{"formula": "ceria (CeO2)", "sg": "Fm-3m", "case": "Ir on Ce's site, in the growth that favours it most, with chemical potentials relative to the elements of -0.66 eV for Ir and -8.97 eV for Ce", "xc": "r²SCAN with HSE06 band edges", "remark": "not checked against measurements", "formation energy with Fermi level at valence band top (charge +6) [eV]": -4.06, "formation energy with Fermi level at valence band top (charge +4) [eV]": -2.61, "formation energy with Fermi level at valence band top (charge +3) [eV]": -1.52, "formation energy with Fermi level at valence band top (charge +2) [eV]": -0.39, "formation energy with Fermi level at valence band top (charge +1) [eV]": 0.77, "formation energy with Fermi level at valence band top (charge 0) [eV]": 3.01}
{"formula": "a-In-Zn-O (cation ratio In:Zn = 2:1)", "case": "In atom (bonded to 5 O; to 6 O without the defect; 2.31 Å from the defect) at an O vacancy (charge +2; the missing O was bonded to 3 In and 1 Zn; nearest metals In at 2.3 Å, In at 2.5 Å, In at 2.6 Å, In at 2.8 Å and Zn at 2.9 Å)", "xc": "LAK on r²SCAN geometries", "remark": "such values missed their lab check, which had only other elements; a learned potential made the glass; includes a lasting rearrangement of the glass", "quadrupole coupling C_Q of ¹¹⁵In [MHz]": -147}
{"formula": "bare AlN(10-10)", "case": "ordered monolayer of the carboxylic acid C13H10O2 (R-COOH → RCOO* + H*, R = biphenyl-4-yl, H* on a surface anion), 4.32 molecules per nm², 2 per cell", "xc": "BEEF-vdW on rev-vdW-DF2 geometries", "remark": "this kind of calculation missed its lab check; such changes were mostly too negative", "change in work function on coating (the step in the vacuum level, with no band bending) [eV]": -1.28}
{"formula": "am-In₂O₃", "case": "O atom (of a hydroxyl; neighbours In at 2.08 Å (which has 4 O), In at 2.31 Å (5 O); H at 0.968 Å; 0.97 Å from the defect) at interstitial H (charge -1; as a hydroxyl; nearest metals In at 2.7 Å, In at 2.8 Å, In at 2.9 Å, In at 3.2 Å and In at 3.7 Å)", "xc": "LAK ΔSCF on r²SCAN geometries", "remark": "a learned potential made the glass; metals trap two of the electrons, and in HSE06 such forms are almost never as stable as charge +1; without the cell's charged background, about 0.2 eV higher per unit of positive charge", "core-level O 1s binding-energy shift (relative to its element's mean in the defect-free film) [eV]": 1.05}
{"formula": "polar o-ZrO₂ with 6.25% of the cations replaced by Eu and 1.56% of the O sites left vacant as compensation", "case": "fully relaxed (zero stress), one Zr₃₀Eu₂O₆₃ SQS realization, single ferroelectric domain, Voigt axes 1 ∥ long lattice vector and 3 ∥ P counted from fluorite", "xc": "DFT-PBEsol", "remark": "not checked against measurements", "piezoelectric constant e33 [C/m²]": -1.11, "piezoelectric constant e31 [C/m²]": -0.59, "piezoelectric constant e32 [C/m²]": -1.51, "piezoelectric constant e15 [C/m²]": -0.04, "piezoelectric constant e24 [C/m²]": 0.89}
{"formula": "five-coordinate site of ScF₃(100)", "case": "reaction Sc* + 3 F* + CH3SH(g) → Sc vacancy + ScF2(SCH3)(g) + HF(g) at a top Sc atom (originally bonded to 5 F), surface unit cell of 1.62 nm²", "xc": "rev-vdW-DF2//r²SCAN+rVV10", "remark": "r2SCAN+rVV10 missed its lab check on which materials etch; includes a rearrangement of the surface; the vacancy's form may be peculiar to r2SCAN+rVV10", "overall reaction energy per atom removed [eV]": 5.97}
{"formula": "amorphous InGaZnO_x (In/Ga/Zn molar ratio 1/4/1)", "case": "O atom (bonded to 1 Ga and 2 Zn; 3.94 Å from the defect) at an O vacancy holding one H (charge +1; as H on metal; the missing O was bonded to 2 Ga and 1 Zn; nearest metals Ga at 1.9 Å, Ga at 1.9 Å, Zn at 2.3 Å, Zn at 3.6 Å and Zn at 3.7 Å)", "xc": "DFT-r2SCAN", "remark": "such values missed their lab check; a learned potential made the glass", "quadrupole coupling C_Q of ¹⁷O [MHz]": 3.06, "field-gradient asymmetry η": 0.78}
{"formula": "cubic InP", "sg": "No. 216", "case": "As replacing In, net charge +1, 1 unpaired e⁻, 1E20 defects/cc, temperature 300 K, relaxation-time approx., free-carrier scattering omitted", "xc": "PBEsol (partly with r²SCAN force constants) + T-matrix and Boltzmann transport", "remark": "the same calculation in r2SCAN missed its lab check on dopants that give free carriers; the defect's scattering is probably a little low; leaves out scattering by the defect's spin or reorientation; from a small supercell, whose images affect the defect strongly", "phonon frequency (below which 50% of the heat is carried) [THz]": 0.99, "phonon mean free path (below which 50% of the heat is carried) [nm]": 300}
{"formula": "the reaction Ti(cyclo[CCHCHCHCH])* → Ti* + cyclo[CCHCHCHCH]* on Si/Ti-terminated C54-TiSi2(131) (axes a < b < c)", "xc": "RPBE//rev-vdW-DF2", "remark": "DFT didn't follow the whole path", "activation barrier from the adsorbed reactant [eV]": 1.83}
{"formula": "a-Ga-Zn-O (cation ratio Ga:Zn = 1:2)", "case": "O atom (bonded to 1 Ga and 2 Zn; 3.31 Å from the defect) at an O vacancy holding one H (charge -1; as H on metal; the missing O was bonded to 1 Ga and 3 Zn; nearest metals Zn at 1.8 Å, Zn at 1.9 Å, Zn at 1.9 Å, Ga at 2.3 Å and Zn at 3.2 Å)", "xc": "HSE06 on r²SCAN geometries", "remark": "such values missed their lab check; a learned potential made the glass; metals trap two of the electrons, and in HSE06 such forms are almost never as stable as charge +1", "quadrupole coupling C_Q of ¹⁷O [MHz]": -3.75}
{"formula": "bare (110)-oriented niobium surface", "case": "ordered monolayer of the thiol C12H26S (R-SH → RS* + ½ H2, R = dodecyl)", "xc": "r²SCAN+rVV10 on rev-vdW-DF2 geometries", "remark": "not checked against measurements; a small difference, which magnifies errors", "reaction energy per added molecule (on going from 3.72 to 4.34 per nm², negative if favourable) [eV]": -4.1, "reaction energy per added molecule (on going from 4.34 to 5.21 per nm², negative if favourable) [eV]": -2.6}
{"formula": "ScAl", "sg": "No. 221", "case": "Cd replacing Al, Δμ_i ≤ 0 and vacancy E_f ≥ 0 as the only bounds on the rich limits, no limits from other compounds", "xc": "DFT-r2SCAN", "remark": "not checked against measurements", "solution energy (Sc-rich, Cd from bulk Cd) [eV]": -0.65, "solution energy (Al-rich, Cd from bulk Cd) [eV]": 0.33}